First-principles data

compound  space group  method  result
Mn21Si2C6  R3, No. 146  DFT-r2SCAN  mean Bader atomic volume of manganese 10.2 Å^3; mean Bader atomic volume of silicon 15.1 Å^3; mean Bader atomic volume of carbon 9.5 Å^3
triiron silicide (Fe3Si)  P6_3/mmc, No. 194  DFT-r2SCAN  mean Bader atomic volume of iron 10.8 Å^3; mean Bader atomic volume of silicon 13.5 Å^3
In2AgSbO6  R3, No. 146  DFT-r2SCAN  mean Bader atomic volume of silver 18.0 Å^3; mean Bader atomic volume of indium 12.0 Å^3; mean Bader atomic volume of antimony 9.4 Å^3; mean Bader atomic volume of oxygen 13.2 Å^3
Ga2ZnAu2Y  P-3m1, No. 164  DFT-r2SCAN  mean Bader atomic volume of yttrium 15.9 Å^3; mean Bader atomic volume of gold 24.7 Å^3; mean Bader atomic volume of zinc 13.4 Å^3; mean Bader atomic volume of gallium 16.5 Å^3
Pd3NiAs2  Ibam, No. 72  DFT-r2SCAN  mean Bader atomic volume of nickel 10.6 Å^3; mean Bader atomic volume of palladium 16.6 Å^3; mean Bader atomic volume of arsenic 15.7 Å^3
IrBi2CaO8  Cmmm, No. 65  DFT-r2SCAN  mean Bader atomic volume of calcium 11.5 Å^3; mean Bader atomic volume of bismuth 14.8 Å^3; mean Bader atomic volume of iridium 11.2 Å^3; mean Bader atomic volume of oxygen 14.0 Å^3
Al3V12Ti  Pmmm, No. 47  DFT-r2SCAN  mean Bader atomic volume of titanium 11.6 Å^3; mean Bader atomic volume of vanadium 13.9 Å^3; mean Bader atomic volume of aluminum 15.2 Å^3
AgCrF4  Pmna  r2SCAN+U  mean Bader atomic volume of silver 20.3 Å^3; mean Bader atomic volume of chromium 7.5 Å^3; mean Bader atomic volume of fluorine 12.8 Å^3
AuNiHf4P2  Pm, No. 6  DFT-r2SCAN  mean Bader atomic volume of hafnium 14.3 Å^3; mean Bader atomic volume of nickel 17.3 Å^3; mean Bader atomic volume of gold 24.0 Å^3; mean Bader atomic volume of phosphorus 19.6 Å^3
RbZn3F9  P6/mmm  DFT-r2SCAN  mean Bader atomic volume of rubidium 27.8 Å^3; mean Bader atomic volume of zinc 7.4 Å^3; mean Bader atomic volume of fluorine 14.4 Å^3
Mg8IrSn2  Immm  DFT-r2SCAN  mean Bader atomic volume of magnesium 7.6 Å^3; mean Bader atomic volume of iridium 63.5 Å^3; mean Bader atomic volume of tin 54.1 Å^3
AuGd4LiO8  Cmmm, No. 65  DFT-r2SCAN  mean Bader atomic volume of lithium 3.2 Å^3; mean Bader atomic volume of gadolinium 14.3 Å^3; mean Bader atomic volume of gold 17.0 Å^3; mean Bader atomic volume of oxygen 13.2 Å^3
InCu14Co  Amm2, No. 38  DFT-r2SCAN  mean Bader atomic volume of cobalt 12.0 Å^3; mean Bader atomic volume of copper 11.8 Å^3; mean Bader atomic volume of indium 14.7 Å^3
MoCuFr2Cl6  Fm-3m, No. 225  r2SCAN+U+rVV10  mean Bader atomic volume of francium 36.3 Å^3; mean Bader atomic volume of copper 12.6 Å^3; mean Bader atomic volume of molybdenum 14.5 Å^3; mean Bader atomic volume of chlorine 26.7 Å^3
Ni3Zn2O8  P6_3mc, No. 186  r2SCAN+U  mean Bader atomic volume of zinc 9.2 Å^3; mean Bader atomic volume of nickel 6.8 Å^3; mean Bader atomic volume of oxygen 10.9 Å^3
Cs2K3H5  C2/m  r2SCAN+rVV10  mean Bader atomic volume of cesium 42.3 Å^3; mean Bader atomic volume of potassium 24.2 Å^3; mean Bader atomic volume of hydrogen 20.3 Å^3
La6Pt2AuN  P21/c  DFT-r2SCAN  mean Bader atomic volume of lanthanum 26.3 Å^3; mean Bader atomic volume of platinum 36.2 Å^3; mean Bader atomic volume of gold 33.9 Å^3; mean Bader atomic volume of nitrogen 15.8 Å^3
Pt10SrBa  Pmmm, No. 47  DFT-r2SCAN  mean Bader atomic volume of barium 22.2 Å^3; mean Bader atomic volume of strontium 17.0 Å^3; mean Bader atomic volume of platinum 18.9 Å^3
Ta4SiSe8  F-43m, No. 216  DFT-r2SCAN  mean Bader atomic volume of tantalum 14.5 Å^3; mean Bader atomic volume of silicon 13.4 Å^3; mean Bader atomic volume of selenium 26.2 Å^3
U3Tl2SbO12  C2/m, No. 12  r2SCAN+U  mean Bader atomic volume of thallium 36.9 Å^3; mean Bader atomic volume of uranium 14.8 Å^3; mean Bader atomic volume of antimony 8.9 Å^3; mean Bader atomic volume of oxygen 16.4 Å^3
MnAg3Br2F6  C2/m, No. 12  r2SCAN+U  mean Bader atomic volume of silver 18.5 Å^3; mean Bader atomic volume of manganese 6.3 Å^3; mean Bader atomic volume of bromine 27.8 Å^3; mean Bader atomic volume of fluorine 13.8 Å^3
CsTa3O12Se2  P-3m1, No. 164  DFT-r2SCAN  mean Bader atomic volume of cesium 37.0 Å^3; mean Bader atomic volume of tantalum 9.1 Å^3; mean Bader atomic volume of selenium 14.7 Å^3; mean Bader atomic volume of oxygen 15.6 Å^3
Nb4Zr9O3  P6_3/mmc, No. 194  DFT-r2SCAN  mean Bader atomic volume of zirconium 18.5 Å^3; mean Bader atomic volume of niobium 22.0 Å^3; mean Bader atomic volume of oxygen 10.9 Å^3
Ni3W2Si  Amm2, No. 38  DFT-r2SCAN  mean Bader atomic volume of tungsten 14.6 Å^3; mean Bader atomic volume of nickel 10.8 Å^3; mean Bader atomic volume of silicon 10.6 Å^3
C13H11Cl3O2S4Zn  P-1, No. 2  r2SCAN+rVV10  mean Bader atomic volume of zinc 12.5 Å^3; mean Bader atomic volume of hydrogen 6.4 Å^3; mean Bader atomic volume of carbon 9.9 Å^3; mean Bader atomic volume of oxygen 15.2 Å^3; mean Bader atomic volume of sulfur 26.8 Å^3; mean Bader atomic volume of chlorine 30.3 Å^3
Sn4Au3RhLa2  P-4m2, No. 115  DFT-r2SCAN  mean Bader atomic volume of lanthanum 24.1 Å^3; mean Bader atomic volume of rhodium 22.4 Å^3; mean Bader atomic volume of gold 26.4 Å^3; mean Bader atomic volume of tin 22.3 Å^3
BiCa3P  Pmmn, No. 59  r2SCAN+rVV10  mean Bader atomic volume of calcium 15.8 Å^3; mean Bader atomic volume of bismuth 57.7 Å^3; mean Bader atomic volume of phosphorus 41.2 Å^3
ZnAu2Sr2  C2/m, No. 12  DFT-r2SCAN  mean Bader atomic volume of strontium 20.7 Å^3; mean Bader atomic volume of gold 35.1 Å^3; mean Bader atomic volume of zinc 19.7 Å^3
Ag2YSr  Amm2, No. 38  DFT-r2SCAN  mean Bader atomic volume of strontium 20.4 Å^3; mean Bader atomic volume of yttrium 20.8 Å^3; mean Bader atomic volume of silver 34.3 Å^3
MnMgSb  Pnma, No. 62  DFT-r2SCAN  mean Bader atomic volume of magnesium 7.2 Å^3; mean Bader atomic volume of manganese 17.0 Å^3; mean Bader atomic volume of antimony 38.8 Å^3
dialuminum triselenide (Al2Se3)  Pnma, No. 62  DFT-r2SCAN  mean Bader atomic volume of aluminum 6.0 Å^3; mean Bader atomic volume of selenium 35.9 Å^3
C18H32CuN2O16  P-1, No. 2  r2SCAN+rVV10  mean Bader atomic volume of nitrogen 14.2 Å^3; mean Bader atomic volume of hydrogen 3.6 Å^3; mean Bader atomic volume of copper 9.6 Å^3; mean Bader atomic volume of carbon 8.2 Å^3; mean Bader atomic volume of oxygen 17.0 Å^3